First-principles data

formula & system & method & remark & bond dissociation energy at 0 K [eV] \\
\hline
the gas-phase dissociation TMCTS → C4H15O4Si4 (SMILES C[Si]1O[SiH](C)O[SiH](C)O[SiH](C)O1) + H & parent molecule: 2,4,6,8-tetramethylcyclotetrasiloxane & PBE0-D3(BJ)//ωB97X-D3(BJ) & not checked against measurements & 3.84 \\
gas-phase RuO$_{3}$F$_{2}$ fragmenting into RuO$_{2}$F$_{2}$ and atomic oxygen & - & r2SCAN-D4//ωB97X-D3(BJ) & not checked against measurements & 2.76 \\
gas-phase NbOBr fragmenting into NbO and atomic bromine & - & B2GP-PLYP-D3(BJ)//ωB97X-D3(BJ) & not checked against measurements & 3.93 \\
gas-phase dissociation HNEt2 → CH3CHNHCH2CH3 + H & parent molecule: diethylamine & PBE0-D3(BJ)//ωB97X-D3(BJ) & not checked against measurements & 3.68 \\
gas-phase dissociation InCl2(OSiMe3) → InCl2 + OSiMe3 & - & r2SCAN-D4//ωB97X-D3(BJ) & not checked against measurements & 3.46 \\
gas-phase dissociation ZrCpMe2 → ZrCpMe + CH3 & - & r2SCAN-D4//ωB97X-D3(BJ) & not checked against measurements & 2.77 \\
gas-phase SiOI fragmenting into SiO and atomic iodine & - & ωB97M-V//ωB97X-D3(BJ) & not checked against measurements & 0.35 \\
gas-phase InHCl fragmenting into InCl and atomic hydrogen & - & B2GP-PLYP-D3(BJ)//ωB97X-D3(BJ) & not checked against measurements & 0.63 \\
gas-phase dissociation TaF5(SMe2) → TaF5 + Me2S & - & PBE0-D3(BJ)//ωB97X-D3(BJ) & not checked against measurements & 0.97 \\
gas-phase dissociation SiH2(NMe3) → SiH(NMe3) + H & - & ωB97M-V//ωB97X-D3(BJ) & not checked against measurements & 3.38 \\
gas-phase dissociation MoO2(NMe2) → MoO2 + NMe2 & - & B2GP-PLYP-D3(BJ)//ωB97X-D3(BJ) & not checked against measurements & 4.01 \\
gas-phase dissociation SiMe2(NH2)2 → SiMe(NH2)2 + CH3 & - & B2GP-PLYP-D3(BJ)//ωB97X-D3(BJ) & not checked against measurements & 3.87 \\